Within BLYP, molybdenum disilicide(001) surface in Pnma (film 4.2 angstroms in thickness) is found to have a work function of 3.52 eV. Measurements on MoSi2 (I4/mmm) find a work function of 4.73 eV.
The (010) surface of V3W2Mo3 in Immm (6.5 Å film) was studied in DFT-PBEsol, where its work function equals 4.84 eV.
Within DFT-PBEsol, a (001) thin film of Mg2YNi intermetallic (≈12-Å-thick layer with the outermost Mg substituted by In, indices in the ordered crystal's lattice basis) is found to have a work function of 4.03 eV.
The (010) surface plane of BaAg2InSn intermetallic in Imm2 (film 9.6 angstroms in thickness) was studied in DFT-PBEsol, where its work function equals 3.40 eV.
The (100) surface plane of magnesium vanadium germanide MgVGe in P4/nmm (film 9.5 angstroms in thickness) was studied in hybrid DFT (HSE06), where its work function equals 4.37 eV.
Within hybrid DFT (HSE06), the (110) surface plane of Mg3TiNi4 intermetallic in P4/mmm (film 10.5 angstroms in thickness) is found to have a work function of 3.98 eV.
The (100) surface plane of Zr4CoNi intermetallic in I422 (film 6.3 angstroms in thickness) was studied in hybrid DFT (HSE06), where its work function equals 2.89 eV.
Within r²SCAN+SOC, the (110) surface of AgInSn2 in P4/mmm (4.7 Å film) is found to have a work function of 4.50 eV.
Within MS-B86bl, Ni2PSiY(100) surface in I4mm (film 5.8 angstroms in thickness) is found to have a work function of 3.99 eV.
The (110) surface of V3Ag2 in I4/mmm (6.4 Å film) was studied in DFT-PBEsol, where its work function equals 4.48 eV.
A neutral Br vacancy (site 3 of 4) in a sheet of triniobium octabromide (33-atom supercell) was studied in hybrid DFT (HSE06) (remark: doubtful), where its work function equals 4.70 eV.
The (10-10) surface plane of Pt2Pd7 intermetallic in P-62m (film 6.6 angstroms in thickness) was studied in r²SCAN+SOC, where its work function equals 5.42 eV.
Within DFT-PBEsol, the (111) surface of L12 Fe3Ni in Pm-3m (6.0 Å film) is found to have a work function of 5.06 eV.
Within DFT (r2SCAN), the (11-20) surface plane of CuGaSn intermetallic in R-3m (film 10.7 angstroms in thickness) is found to have a work function of 4.44 eV.
Within DFT-PBEsol, a (100) thin film of AsCuGa2Te2 (≈10-Å-thick layer with the outermost As substituted by Bi, indices in the ordered crystal's lattice basis) is found to have a work function of 3.98 eV.
The (11-20) surface plane of niobium vanadium gallium carbide Nb3VGa2C2 in P3m1 (film 7.7 angstroms in thickness) was studied in DFT (LDA), where its work function equals 3.92 eV.
Within DFT (LDA), the (10-11) surface plane of yttrium manganese germanide YMn6Ge6 in P6/mmm (film 7.7 angstroms in thickness) is found to have a work function of 4.33 eV.
Within DFT (r2SCAN), the (110) surface plane of MgSc3Ir2 intermetallic in P4/mmm (film 6.6 angstroms in thickness) is found to have a work function of 3.71 eV.
The (111) surface plane of scandium indium nitride Sc6In2N in Fm-3m (film 5.1 angstroms in thickness) was studied in r²SCAN+SOC, where its work function equals 4.01 eV.
Within OFR2, the (0001) surface plane of lanthanum palladium phosphide La2Pd6P in R-3m (film 22.6 angstroms in thickness) is found to have a work function of 4.10 eV.
ordered MgZr0.5Ti0.5(110) surface in P4mm (film 8.4 angstroms in thickness) was studied in WC, where its work function equals 3.58 eV.
The (110) surface plane of VMo3 intermetallic in Fm-3m (film 4.4 angstroms in thickness) was studied in DFT-PBEsol, where its work function equals 4.59 eV.
The (11-20) surface of Ti2WMoC4 in R3m (6.1 Å film) was studied in r²SCAN+rVV10+SOC, where its work function equals 4.17 eV.
A (101) thin film of scandium silver arsenide ScAgAs2 (≈11-Å-thick layer with the outermost Ag substituted by Pd, indices in the ordered crystal's lattice basis) was studied in DFT (r2SCAN), where its work function equals 3.85 eV.